{"compound": "potassium sodium gallium arsenide K₂NaGaAs₂", "space_group": "Ibam, orthorhombic", "method": "an optimally tuned hybrid (PBE-based)", "tuned share of exact exchange at short range [%]": 27.3, "spread of the Wannier function that it's tuned on [Å²]": 3.35}
{"compound": "Ag2Al2Te3Se", "space_group": "C2", "method": "an optimally tuned hybrid (PBE-based)", "tuned share of exact exchange at short range [%]": 34.5, "spread of the Wannier function that it's tuned on [Å²]": 3.09}
{"compound": "rubidium hafnium fluoride RbHfF₅", "space_group": "Cmce, orthorhombic", "method": "an optimally tuned hybrid (PBE-based)", "tuned share of exact exchange at short range [%]": 43.8, "spread of the Wannier function that it's tuned on [Å²]": 0.66}
{"compound": "CdBeSe2", "space_group": "Pna21", "method": "an optimally tuned hybrid (PBE-based)", "tuned share of exact exchange at short range [%]": 35.9, "spread of the Wannier function that it's tuned on [Å²]": 2.77}
{"compound": "MgSiAsP", "space_group": "Cc, monoclinic", "method": "an optimally tuned hybrid (PBE-based)", "tuned share of exact exchange at short range [%]": 28.2, "spread of the Wannier function that it's tuned on [Å²]": 3.11}
{"compound": "silver zinc gallium selenide AgZnGaSe₃", "space_group": "Cm, monoclinic", "method": "an optimally tuned hybrid (PBE-based)", "tuned share of exact exchange at short range [%]": 32.0, "spread of the Wannier function that it's tuned on [Å²]": 2.53}
{"compound": "magnesium zinc arsenide Mg₂ZnAs₂", "space_group": "P3m1, trigonal", "method": "an optimally tuned hybrid (PBE-based)", "tuned share of exact exchange at short range [%]": 27.4, "spread of the Wannier function that it's tuned on [Å²]": 3.50}
{"compound": "magnesium germanium diphosphide", "space_group": "I4̄2d, tetragonal", "method": "an optimally tuned hybrid (PBE-based)", "tuned share of exact exchange at short range [%]": 23.0, "spread of the Wannier function that it's tuned on [Å²]": 2.94}